## Sn2SiGeO8 in Imm2
GGA-PBEsol results
hole conductivity effective mass (directional harmonic mean): 1.361 m0
shear modulus (VRH average): 98.16 GPa
VRH Young's modulus: 254.7 GPa
largest normal-mode wavenumber at the simulation cell's Brillouin-zone center: 825.6 cm-1
Hill-averaged Poisson ratio: 0.297
longitudinal sound velocity v_l (polycrystalline): 7.416 km s⁻¹

## monoclinic Li2BiNbO6 in C2/m, no. 12
GGA-PBEsol results
remark: doubtful
hole conductivity effective mass (directional harmonic mean): 2.297 m0

## Sc2In4AlGaN8 in Amm2
GGA-PBE results
remark: doubtful
hole conductivity effective mass (directional harmonic mean): 0.763 m0

## tetragonal BaSrZrSnO6 in I-4, no. 82
GGA-PBEsol results
remark: doubtful: two programs disagree under PBEsol
hole conductivity effective mass (directional harmonic mean): 2.486 m0

## ZnAlGaSe4 in I-4
r2SCAN meta-GGA results
hole conductivity effective mass (directional harmonic mean): 0.404 m0
shear modulus (VRH average): 27.33 GPa
VRH Young's modulus: 68.03 GPa
elastic stiffness constant C11: 65.12 GPa
elastic stiffness constant C12: 30.38 GPa
elastic stiffness constant C13: 34.74 GPa

## YScTa2O8 in P1
GGA-PBEsol results
hole conductivity effective mass (directional harmonic mean): 1.826 m0
shear modulus (VRH average): 69.24 GPa
VRH Young's modulus: 176.2 GPa
largest normal-mode wavenumber at the simulation cell's Brillouin-zone center: 802.5 cm-1
Hill-averaged Poisson ratio: 0.272
longitudinal sound velocity v_l (polycrystalline): 5.441 km s⁻¹

## LaYLuScO6 in R3
GGA-PBEsol results
hole conductivity effective mass (directional harmonic mean): 1.290 m0
energy relative to the composition-weighted average of Y2LuScO6 and La2LuScO6 in their R3 forms: -9.024 meV per atom

## WS2 in P63/mmc, sheet, 1 layer
GGA-PBE results
hole conductivity effective mass (directional harmonic mean): 0.406 m0

## orthorhombic ordered W0.5Mo0.5Se2 in Pmmn, no. 59, free-standing 2D crystal, 4-layer stack
DFT-LDA results
hole conductivity effective mass (directional harmonic mean): 0.902 m0

## cubic KNaTaAsO6 in F-43m, no. 216
r2SCAN meta-GGA results
remark: doubtful
hole conductivity effective mass (directional harmonic mean): 1.405 m0

## rhombohedral ordered Ga0.2Al0.8As in R3m, no. 160
PBE+D3(BJ) results
hole conductivity effective mass (directional harmonic mean): 0.186 m0

## cubic ordered RbCd0.5Hg0.5F3 in Fm-3m, no. 225
GGA-PBE results
remark: doubtful
hole conductivity effective mass (directional harmonic mean): 0.949 m0

## monoclinic Ga2Al3InP4As2 in Cm, no. 8
GGA-PBEsol results
hole conductivity effective mass (directional harmonic mean): 0.233 m0
shear modulus (VRH average): 42.36 GPa
VRH Young's modulus: 107.5 GPa
largest normal-mode wavenumber at the simulation cell's Brillouin-zone center: 434.4 cm-1
energy relative to the composition-weighted average of GaAl2P2As and GaIn2P2As in their Cm forms: 3.608 meV per atom
Hill-averaged Poisson ratio: 0.268

## Hf2ZrTiN4Br4 in Fmm2, sheet, 2 layers
rev-vdW-DF2 results
hole conductivity effective mass (directional harmonic mean): 0.387 m0

## InGaSeTe in P3m1
DFT-LDA results
remark: doubtful: the gap is so narrow that the bands may be inverted
hole conductivity effective mass (directional harmonic mean): 0.083 m0

## zinc-blende CdSe
r2SCAN meta-GGA results
hole conductivity effective mass (directional harmonic mean): 0.232 m0
expt.: CdSe (P63mc): hole mass = 0.6 m_e

## ordered GeTe0.5Se0.5, free-standing 2D crystal
GGA-PBE results
hole conductivity effective mass (directional harmonic mean): 0.264 m0
mixing energy relative to isostructural GeTe and GeSe sheets: 7.025 meV per atom

## In2GaAl2As5 in Cm
GGA-PBEsol results
hole conductivity effective mass (directional harmonic mean): 0.100 m0
shear modulus (VRH average): 34.15 GPa
VRH Young's modulus: 87.08 GPa

## cubic Sr2NiWO6 in Fm-3m, no. 225
GGA-PBEsol results
remark: doubtful
hole conductivity effective mass (directional harmonic mean): 0.696 m0

## trigonal ordered Hg0.5Zn0.5S in P3m1, no. 156
GGA-PBEsol results
hole conductivity effective mass (directional harmonic mean): 0.173 m0
shear modulus (VRH average): 22.31 GPa
VRH Young's modulus: 60.20 GPa
elastic stiffness constant C11: 91.12 GPa
elastic stiffness constant C12: 50.83 GPa

## K2AgNbS4 in Fddd
GGA-PBE results
hole conductivity effective mass (directional harmonic mean): 1.494 m0

## monoclinic ordered Zn0.6Cd0.4S0.6Se0.4 in Cm, no. 8
revPBE+D3(BJ) results
hole conductivity effective mass (directional harmonic mean): 0.284 m0

## monoclinic HfGeO4 in P21/m, no. 11
DFT-LDA results
remark: doubtful
hole conductivity effective mass (directional harmonic mean): 3.032 m0

## rhombohedral Li9P2N in R-3m, no. 166
DFT-LDA results
hole conductivity effective mass (directional harmonic mean): 0.927 m0